Computed values

crystal, case, functional, remark, thermochemical threshold energy at 0 K [eV]
the gas-phase ion-pair formation e⁻ + Si(allyl)H3 → Si(allyl)H2⁺ + H⁻ + e⁻, -, CCSD(T)//ωB97X-D3(BJ), not checked against measurements, 9.73
"dissociative electron ionisation of an isolated CHF2I molecule into CHF2⁺, atomic iodine and 2 outgoing electrons", -, r2SCAN-D4//ωB97X-D3(BJ), -, 10.97
process SnOBr2(g) + e⁻ → SnBr2(g) + O⁺(g) + 2e⁻, -, B2GP-PLYP-D3(BJ)//ωB97X-D3(BJ), not checked against measurements, 16.02
fragmentation of an isolated HfCl3(NH2) molecule into HfCl3⁻ and NH2 upon electron attachment, -, B2GP-PLYP-D3(BJ)//ωB97X-D3(BJ), not checked against measurements, 3.33
the gas-phase dissociative ionization e⁻ + AlH2(NMe3) → AlH2 + NMe3⁺ + 2 e⁻, -, CCSD(T)//ωB97X-D3(BJ), not checked against measurements, 9.07
gas-phase dissociative ionization e⁻ + SnMe2(NH2) → SnMe(NH2)⁺ + CH3 + 2 e⁻, -, ωB97M-V//ωB97X-D3(BJ), not checked against measurements, 9.24
dissociative electron attachment to gas-phase HfF3(NH2) forming NH2⁻ and HfF3, -, B2GP-PLYP-D3(BJ)//ωB97X-D3(BJ), not checked against measurements, 3.99
gas-phase ion-pair formation e⁻ + SiH2(NEt2)2 → SiH(NEt2)2⁺ + H⁻ + e⁻, -, r2SCAN-D4//ωB97X-D3(BJ), not checked against measurements, 8.32
gas-phase DEA channel Nb(SH)4 + e⁻ → Nb(SH)3⁻ (rearranged) + SH, -, PBE0-D3(BJ)//ωB97X-D3(BJ), not checked against measurements, 0.47
reaction Mo(CO)3(PH3)(g) + e⁻ → Mo(CO)3(g) + PH3⁺(g) + 2e⁻, -, B2GP-PLYP-D3(BJ)//ωB97X-D3(BJ), not checked against measurements, 11.12
F⁻ production by DEA to gas-phase RhOF2 with RhOF as the neutral fragment, -, CCSD(T)//ωB97X-D3(BJ), not checked against measurements; some of this molecule's thresholds have a large triples correction, 0.12
the gas-phase dissociative ionization e⁻ + GeMeF → GeMe + F⁺ + 2 e⁻, -, ωB97M-V//ωB97X-D3(BJ), not checked against measurements, 22.88
gas-phase dissociative electron attachment e⁻ + Sn(OMe)2 → Sn(OMe)⁻ + OCH3, -, B2GP-PLYP-D3(BJ)//ωB97X-D3(BJ), not checked against measurements, 2.70
reaction In(OSiH3)(g) + e⁻ → In⁻(g) + SiH3O(g), -, PBE0-D3(BJ)//ωB97X-D3(BJ), not checked against measurements; an atom's spin-orbit lowering may be too small, 3.88
F⁻ + GeI⁺ ion-pair channel of gas-phase GeFI under electron impact, -, r2SCAN-D4//ωB97X-D3(BJ), not checked against measurements, 9.28
the gas-phase dissociative ionization e⁻ + TiF3 → TiF2 + F⁺ + 2 e⁻, -, r2SCAN-D4//ωB97X-D3(BJ), not checked against measurements, 23.98
F⁻ production by DEA to gas-phase OsO2F2 with OsO2F as the neutral fragment, -, ωB97M-V//ωB97X-D3(BJ), not checked against measurements, 0.03
the gas-phase ion-pair formation e⁻ + Cu(thd) → Cu⁺ + thd⁻ + e⁻, "thd: 2,2,6,6-tetramethyl-3,5-heptanedionato", B2GP-PLYP-D3(BJ)//ωB97X-D3(BJ), not checked against measurements, 8.52
gas-phase dissociative ionization e⁻ + CoCl2(PMe3) → CoCl(PMe3)⁺ + Cl + 2 e⁻, -, PBE0-D3(BJ)//ωB97X-D3(BJ), not checked against measurements, 10.53
process ReOCl3(g) + e⁻ → ReCl3(g) + O⁺(g) + 2e⁻, -, B2GP-PLYP-D3(BJ)//ωB97X-D3(BJ), not checked against measurements, 20.25
gas-phase dissociative electron attachment e⁻ + HfCl3(acac) → HfCl2(acac)⁻ + Cl, acac: acetylacetonato, B2GP-PLYP-D3(BJ)//ωB97X-D3(BJ), not checked against measurements; a ground state's spin is unsure, 3.43
gas-phase dissociative electron attachment e⁻ + CpH → C5H5⁻ (SMILES [C]1=CCC=C1) + H, parent molecule: cyclopentadiene, r2SCAN-D4//ωB97X-D3(BJ), not checked against measurements, 3.80
fragmentation of an isolated Rh(C2H4)(CO) molecule into Rh(C2H4)⁻ and CO upon electron attachment, -, r2SCAN-D4//ωB97X-D3(BJ), not checked against measurements, 1.46
the gas-phase dissociative electron attachment e⁻ + PO2F → PO2 + F⁻, -, ωB97M-V//ωB97X-D3(BJ), not checked against measurements, 1.82